PuUNa$_{2}$N$_{4}$ [P2/m]
functional: r2SCAN meta-GGA
formation energy with SOC: -1.218 eV/atom